Calculated properties

Within HSE06 on r²SCAN geometries, an O atom (bonded to 1 Ga and 2 Zn; 2.27 Å from the defect) at an O vacancy holding one H (charge +1; as H on metal; the missing O was bonded to 3 Ga and 1 Zn; nearest metals Ga at 2.1 Å, Zn at 2.2 Å, Ga at 2.4 Å, Ga at 2.5 Å and Ga at 3.1 Å) in a-InGaZnO4 (low density, 5.53 g/cc) (remark: such values missed their lab check; a learned potential made the glass; the structure isn't a minimum in HSE06) is found to have a quadrupole coupling C_Q of ¹⁷O of 4.89 MHz.